{"compound": "one antimony atom on an unsupported 1H-phase WSe2 monolayer with one selenium vacancy on the upper side", "method": "r²SCAN+rVV10", "remark": "not checked against measurements", "energy barrier for penetration through the sheet from above, measured from the landing site [eV]": 6.31, "penetration barrier from below, relative to the landing site [eV]": 3.25}
{"compound": "EtSH adsorbed on amorphous SiO2 with 4.1 OH per nm²", "system": "coverage 0.69 per nm², intact", "method": "CCSD(T)-corrected RPA+rSE//r²SCAN+rVV10", "remark": "this method missed its lab check; one small patch, and a learned potential made the glass; the surface is metastable, as it has a lower form", "adsorption energy E_ads (negative = exothermic) [eV]": -0.64}
{"compound": "bare Ru(0001)", "system": "Mo atom (in Cl2MoO; bonded to O and 2 Cl, and to 2 Ru of the surface) of the adsorbed product of the step MoO2Cl2 → MoOCl2* + O*, coverage 0.99 per nm²", "method": "r²SCAN+rVV10", "remark": "the product may have lower forms", "internuclear distance of the molybdenum-oxygen bond [angstrom]": 1.76, "minimum bond distance r_min(Mo–Cl) [angstrom]": 2.28, "d_max(Mo–Cl) [angstrom]": 2.39, "distance from Mo to the nearest surface Ru atom [angstrom]": 2.35, "longest adsorbate–surface Mo–Ru bond [angstrom]": 2.69, "vertical position with respect to the top non-H surface atom prior to adsorption [angstrom]": 2.1}
{"compound": "gaseous CHF2OCH3", "system": "name: difluoromethyl methyl ether", "method": "r²SCAN-D4//ωB97X-D3(BJ)", "remark": "not checked against measurements; the ion is at best metastable", "adiabatic electron affinity (optimised anion fragmented but still loosely held together) [eV]": 0.23, "vertical detachment energy (VDE) of the anion as a loosely bound fragment complex [eV]": 4.02}
{"compound": "tBuCOOH adsorbed on Mo(110), with half a layer of O in threefold hollows (2×1)", "system": "coverage 0.89 per nm², intact", "method": "vdW-DF2", "remark": "not checked against measurements", "adsorption energy E_ads (negative = exothermic) [eV]": -1.15}
{"compound": "gaseous MoF(OH)", "system": "name: fluoro(hydroxo)molybdenum", "method": "ωB97X-D3(BJ)", "r(Mo-F) [angstrom]": 1.893, "r(Mo-O) [angstrom]": 1.896, "F–Mo–O valence angle [deg]": 136}
{"compound": "macedonite (PbTiO3)", "system": "antimony incorporated on the titanium sublattice (Sb(Ti))", "method": "DD-RSH-CAM", "remark": "this method missed its lab check", "maximum stable charge state [e]": 1, "lowest stable charge state [e]": -1}
{"compound": "ZnInGaO4", "space_group": "R3m, no. 160", "system": "titanium incorporated on the indium sublattice (Ti(In)), ordered model, charge +1, no free-carrier scattering, 1e20 defects/cm³, averaged over directions", "method": "HSE06 (partly with r²SCAN force constants) + T-matrix and Boltzmann transport", "remark": "the same calculation in r2SCAN missed its lab check on dopants that give free carriers; the defect's scattering is probably a little low; the change in the bonds probably reaches beyond the atoms calculated; the real, disordered material conducts heat much less well", "lattice contribution to thermal conductivity at 300 K including boundary scattering with Lb = 20 nm [W/(m·K)]": 5.35, "lattice contribution to thermal conductivity at 300 K including boundary scattering with Lb = 100 nm [W/(m·K)]": 9.32, "lattice contribution to thermal conductivity at 300 K including boundary scattering with Lb = 1000 nm [W/(m·K)]": 15.7}
{"compound": "Hf0.5Zr0.5O2 in the tetragonal P42/nmc phase with 6.25% germanium substitution on the cation sublattice", "system": "clamped to the polar phase's (111) plane at -3% biaxial strain, in its own lowest orientation, one quasi-random Hf15Zr15Ge2O64 cell", "method": "r²SCAN+rVV10", "remark": "this method missed its lab check; the tetragonal cell is distorted, and is tetragonal only on average", "tr(ε^S)/3 (static, relative)": 28.7, "static ε^S33 in the film frame, fourfold axis at ~55° to the film normal": 28.7, "ε_min^S (static, smallest principal value)": 17.3, "intermediate principal static dielectric constant (strain-clamped)": 33.7, "maximum principal static dielectric constant, strain-clamped": 35.2}
{"compound": "wurtzite AlN co-doped with Ga (8.33% of cation sites) and La (8.33% of cation sites)", "system": "stress-free, one quasi-random Al40Ga4La4N48 cell", "method": "r²SCAN+rVV10", "remark": "this method missed its lab check", "εxx^∞ (x ⊥ c)": 4.82, "ion-clamped dielectric constant parallel to c": 4.92}
{"compound": "pristine Cu(111)", "system": "reaction CF3COOH → O2CCF3* + H*, 0.88 nm² cell", "method": "r²SCAN+rVV10", "remark": "not checked against measurements", "adsorbed-product state energy with respect to the isolated reactants [eV]": -1.28}
{"compound": "In-Zn-O in the amorphous phase (In:Zn at. ratio 1:3)", "system": "O atom (bonded to 1 In and 3 Zn; 1.89 Å from the defect) at an O vacancy (charge +2; the missing O was bonded to 1 In and 3 Zn; nearest metals Zn at 2.0 Å, Zn at 2.3 Å, In at 2.6 Å, Zn at 2.7 Å and Zn at 3.3 Å)", "method": "LAK on r²SCAN geometries", "remark": "such values missed their lab check; a learned potential made the glass", "¹⁷O quadrupolar coupling constant C_Q [MHz]": 2.20}